At the r²SCAN level, ScZr2Sn [Cmcm] shows a per-atom electron population of the occupied Sn(5p) states of 3.4 and a mean energy of the filled tin 5p states measured from the Fermi level of -2.22 eV.
At the r²SCAN+rVV10 level, C10H14B2Cl4N2O4Pd [P-1] shows a per-atom electron population of the occupied B(2p) states of 1.3, a DOS-weighted average of E − E_VBM over occupied B 2p states of -5.50 eV, a per-atom electron population of the occupied C(2p) states of 2.8, a DOS-weighted average of E − E_VBM over occupied C 2p states of -5.52 eV, a per-atom electron population of the occupied O(2p) states of 4.9 and a DOS-weighted average of E − E_VBM over occupied O 2p states of -4.56 eV.
At the r²SCAN level, Sc2ZrCu4Si4 [Immm] shows a per-atom electron population of the occupied Sc(3d) states of 2.0, a mean energy of the filled scandium 3d states measured from the Fermi level of -2.59 eV, a per-atom electron population of the occupied Zr(4d) states of 3.2, a mean energy of the filled zirconium 4d states measured from the Fermi level of -2.61 eV, a per-atom electron population of the occupied Cu(3d) states of 9.7 and a mean energy of the filled copper 3d states measured from the Fermi level of -4.08 eV.
According to r²SCAN, Y2CrZnAs2O2 [P-4m2] has a per-atom electron population of the occupied As(4s) states of 1.7, a mean energy of the filled arsenic 4s states measured from the Fermi level of -11.30 eV, a per-atom electron population of the occupied As(4p) states of 4.2, a mean energy of the filled arsenic 4p states measured from the Fermi level of -3.12 eV, a per-atom electron population of the occupied O(2p) states of 4.9 and a mean energy of the filled oxygen 2p states measured from the Fermi level of -4.56 eV.
At the r²SCAN level, CdGaBO4 [I-4] shows a per-atom electron population of the occupied B(2p) states of 1.0, a DOS-weighted average of E − E_VBM over occupied B 2p states of -4.80 eV, a per-atom electron population of the occupied O(2p) states of 5.0 and a DOS-weighted average of E − E_VBM over occupied O 2p states of -2.54 eV.
According to r²SCAN+rVV10, ScInS3 [Cmc21] has a per-atom electron population of the occupied Sc(3d) states of 1.5, a per-atom electron population of the occupied In(5s) states of 0.9, a DOS-weighted average of E − E_VBM over occupied In 5s states of -6.41 eV, a per-atom electron population of the occupied In(5p) states of 1.5, a per-atom electron population of the occupied S(3p) states of 4.7 and a DOS-weighted average of E − E_VBM over occupied S 3p states of -2.20 eV.
According to r²SCAN, Zr5TiRu4 [P4/mmm] has a per-atom electron population of the occupied Zr(4d) states of 2.9, a mean energy of the filled zirconium 4d states measured from the Fermi level of -2.48 eV, a per-atom electron population of the occupied Ti(3d) states of 2.9, a mean energy of the filled titanium 3d states measured from the Fermi level of -0.99 eV, a per-atom electron population of the occupied Ru(4d) states of 7.4 and a mean energy of the filled ruthenium 4d states measured from the Fermi level of -2.67 eV.
At the r²SCAN level, FePd2Pt2 [I4/mmm] shows a per-atom electron population of the occupied Fe(3d) states of 6.4, a mean energy of the filled iron 3d states measured from the Fermi level of -3.54 eV, a per-atom electron population of the occupied Pd(4d) states of 9.3, a mean energy of the filled palladium 4d states measured from the Fermi level of -2.46 eV, a per-atom electron population of the occupied Pt(5d) states of 9.0 and a mean energy of the filled platinum 5d states measured from the Fermi level of -3.42 eV.
At the r²SCAN+U level, KMnCrF6 [P-31c] shows a per-atom electron population of the occupied K(3p) states of 6.0, a DOS-weighted average of E − E_VBM over occupied K 3p states of -11.40 eV, a per-atom electron population of the occupied Mn(3d) states of 5.1, a DOS-weighted average of E − E_VBM over occupied Mn 3d states of -1.62 eV, a per-atom electron population of the occupied Cr(3d) states of 3.9 and a DOS-weighted average of E − E_VBM over occupied Cr 3d states of -2.51 eV.
At the r²SCAN+rVV10 level, C10H11Br2CuNO5S [P-1] shows a per-atom electron population of the occupied Br(4p) states of 5.0 and a DOS-weighted average of E − E_VBM over occupied Br 4p states of -2.92 eV.
At the r²SCAN+rVV10 level, C18H12Dy2O14 [P-1] shows a per-atom electron population of the occupied Dy(5d) states of 1.2, a DOS-weighted average of E − E_VBM over occupied Dy 5d states of -4.14 eV, a per-atom electron population of the occupied H(1s) states of 0.6, a DOS-weighted average of E − E_VBM over occupied H 1s states of -5.66 eV, a per-atom electron population of the occupied C(2p) states of 2.5 and a DOS-weighted average of E − E_VBM over occupied C 2p states of -4.65 eV.
At the r²SCAN level, Y8P3OSe4 [R-3m] shows a per-atom electron population of the occupied Y(4d) states of 1.9, a mean energy of the filled yttrium 4d states measured from the Fermi level of -3.45 eV, a per-atom electron population of the occupied P(3p) states of 3.9, a mean energy of the filled phosphorus 3p states measured from the Fermi level of -3.56 eV, a per-atom electron population of the occupied O(2p) states of 5.0 and a mean energy of the filled oxygen 2p states measured from the Fermi level of -5.47 eV.
At the r²SCAN level, RhPt3Al [Cmcm] shows a per-atom electron population of the occupied Rh(4d) states of 8.3, a mean energy of the filled rhodium 4d states measured from the Fermi level of -2.73 eV, a per-atom electron population of the occupied Pt(5d) states of 8.9, a mean energy of the filled platinum 5d states measured from the Fermi level of -3.72 eV, a per-atom electron population of the occupied Al(3p) states of 2.1 and a mean energy of the filled aluminum 3p states measured from the Fermi level of -4.80 eV.
According to r²SCAN+rVV10, YInGa2I6 [R3] has a per-atom electron population of the occupied Y(4d) states of 1.8, a per-atom electron population of the occupied In(5s) states of 1.9, a DOS-weighted average of E − E_VBM over occupied In 5s states of -3.19 eV, a per-atom electron population of the occupied In(5p) states of 0.9, a per-atom electron population of the occupied Ga(4s) states of 1.9 and a DOS-weighted average of E − E_VBM over occupied Ga 4s states of -3.83 eV.
At the r²SCAN level, La3Cu2Al7 [R-3m] shows a per-atom electron population of the occupied Al(3p) states of 2.2 and a mean energy of the filled aluminum 3p states measured from the Fermi level of -2.92 eV.
At the r²SCAN level, La5MgGa4 [P4/mmm] shows a per-atom electron population of the occupied Ga(4p) states of 1.9 and a mean energy of the filled gallium 4p states measured from the Fermi level of -1.45 eV.